When the AlCNb₂ MAX phase (112̄0) surface (7.8 Å slab) is calculated with GGA-PBE, the work function Φ is 3.56 eV. We ran PBEsol+D3(BJ) on a (100) slab of BiIn (thickness: approx. 10 Å) and found that its work function Φ is 4.03 eV. We ran LDA on the orthorhombic Cr₂Ge₆Mo (001) surface (C222, orthorhombic) (20.0 Å slab) (remark: doubtful) and found that its work function Φ is 4.44 eV. We ran WC on the 3R-CaSi₂ (112̄0) surface (3.8 Å slab) (remark: doubtful) and found that its work function Φ is 3.04 eV. When the (101) surface of CoNiSi4 (P4/mmm) (6.2 Å film) is calculated with GGA-PBEsol, the work function Φ is 5.04 eV. When the monoclinic ordered W₀.₂₅Mo₀.₇₅ (100) surface (C2/m, monoclinic) (4.4 Å slab) is calculated with rev-vdW-DF2, the work function Φ is 4.82 eV. When a two-dimensional (2D) nanosheet of monoclinic HfSe₄Sn (P2/m, monoclinic) (2 ML) is calculated with r2SCAN+D3(BJ), the work function Φ is 6.15 eV. When the (11-20) surface of Al2PSb (R3m) (6.2 Å film) is calculated with WC, the work function Φ is 5.21 eV.